Task: estimate the CCSD(T)//ωB97X-D3(BJ) result for the gas-phase dissociative ionization e⁻ + AlMe2(iPr) → AlMe2⁺ + iPr + 2 e⁻ (remark: not checked against measurements).
Answer: reaction threshold energy from thermochemistry at 0 K 9.28 eV

Q: What does HSE06 (relaxed in HSE06) give for the nitrogen-on-oxygen substitutional defect in InGaZnO₄ (amorphous) (at an O site originally bonded to Ga at 1.86 Å, In at 2.17 Å, Zn at 2.18 Å, Zn at 2.19 Å) (remark: a learned potential made the glass; not checked against measurements, and a related check on crystals missed; one site in one model)?
A: The effective Hubbard correlation energy U of the defect is -0.27 eV.

Task: estimate the HSE06 on r²SCAN geometries result for an O atom (bonded to 1 In and 2 Ga; 2.42 Å from the defect) at an O vacancy holding two H (charge 0; as two H on metals; the missing O was bonded to 1 In and 2 Ga; nearest metals Ga at 1.8 Å, In at 2.2 Å, Ga at 2.5 Å, Ga at 2.9 Å and Ga at 3.5 Å) in amorphous In-Ga oxide (In:Ga = 3:1) (remark: such values missed their lab check; a learned potential made the glass).
Answer: ¹⁷O quadrupolar coupling constant C_Q 6.49 MHz

Task: estimate the ωB97M-V/SMD//B3LYP-D4 with no outer waters result for [Zn(C₆H₅O₂)(H₂O)₄]+ in water (octahedral, singlet, ligand bound by 1 phenolic O and 1 phenolic OH, protonated at coordinated phenolic O; ligand, in any protonation state: catecholate).
Answer: HOMO energy level (E_HOMO) -7.800 eV, ε_LUMO (orbital may be diffuse) 0.402 eV, continuum solvation energy -342.5 kJ mol⁻¹ and dipole moment about the center of mass 14.14 D

Task: estimate the DFT-r2SCAN result for yttrium-doped Al₀.₈₃Sc₀.₁₇N, rocksalt phase, doping level 16.7% of cation sites (stress-free, one quasi-random Al32Sc8Y8N48 cell) (remark: not checked against measurements).
Answer: lattice constant a 4.315 Å

Task: estimate the PBEsol ΔSCF on r²SCAN+rVV10 geometries result for a surface Rh atom (bonded to 9 Rh; level with the surface's top heavy atom; one of 16 alike) of pristine rhodium (111) substrate.
Answer: Rh 3d5/2 core-level binding energy relative to EF (calibrated against one experimental peak) 306.78 eV and Rh 3d5/2 BE shift from the substrate signal -0.44 eV

Q: What does transition-state theory on r²SCAN+rVV10 give for the reaction Ta(NMe2)5 → Ta(NMe2)4* + NMe2* (Ta(NMe2)5 = pentakis(dimethylamido)tantalum) at a full inhibitor layer of aniline (bound by aniline → C6H6N* + ½ H2; 1.9 per nm²) on clean (0001) surface of ruthenium (1.57 nm² cell, gas at 10 Pa) (remark: not checked against measurements; a product has no bond to the surface, and might desorb; the product can fall back, so it assumes a further step that takes 1 s; with estimated vibrations)?
A: The log10 of net reaction events per site per second at 150 °C, disregarding competing reactions is -15.7, the log10 of net reaction events per site per second at 250 °C, disregarding competing reactions is -14.0 and the log10 of net reaction events per site per second at 350 °C, disregarding competing reactions is -13.7.

Q: What does rev-vdW-DF2 give for atomic Si adsorbed on Al-terminated RuAl(100)?
A: The net adsorbate charge (Bader partitioning of the electron density) is -1.57 e, the work function change upon adsorption at one adsorbate per 1.07 nm² is 0.64 eV and the maximum harmonic vibrational wavenumber of the adsorbate is 251 cm^-1.

Task: estimate the r²SCAN-D4//ωB97X-D3(BJ) result for gaseous CHBr3 (name: tribromomethane) (remark: this method's mean absolute error is over its lab check's limit).
Answer: vertical ionization energy 9.84 eV

Q: What does LAK with a full core hole on r²SCAN geometries give for an O atom (neighbours Zn at 1.90 Å (which has 4 O), Zn at 2.04 Å (4 O), In at 2.14 Å (5 O), In at 2.19 Å (6 O)) in amorphous oxide of In and Zn in the atomic ratio 1:3 (defect-free, quenched sample 2, 1 eV broadening, energy scale calibrated to ZnO's measured peak) (remark: not checked against measurements; a learned potential made the glass)?
A: The O K-edge XANES peak height (absolute cross section, peak 1 of 4) is 0.81 Mb, the σ_peak (O K-edge, 2nd of 4 peaks) is 0.96 Mb, the oxygen K-edge X-ray absorption cross section at peak 3 of 4 is 0.33 Mb and the O K-edge XAS intensity at the top of peak 4 of 4 (as a cross section) is 0.38 Mb.

Task: estimate the rev-vdW-DF2//r²SCAN+rVV10 result for adsorption system of CO on hydroxylated Y₂O₃(111) (bixbyite), 3.1 bridging OH nm^-2 (coverage 0.52 per nm², intact) (remark: not checked against measurements).
Answer: adsorbate binding energy Eb (more negative = stronger binding) -0.37 eV

Task: estimate the optB88-vdW//r²SCAN+rVV10 result for the reaction O-H* + RuCpEt(CO)2 → O-RuEt(CO)2* + CpH (RuCpEt(CO)2 = dicarbonyl(cyclopentadienyl)(ethyl)ruthenium) at a full inhibitor layer of (dimethylamino)trimethylsilane (bound by SiMe3(NMe2) + H* → SiC3H9* + C2H7N; 2.8 per nm²) on amorphous SiO₂ with 4.1 OH/nm² (1.45 nm² cell) (remark: not checked against measurements; one patch of a glass that a learned potential made; the slab has a lower form).
Answer: reaction energy before product desorption, relative to the separated reactants 1.90 eV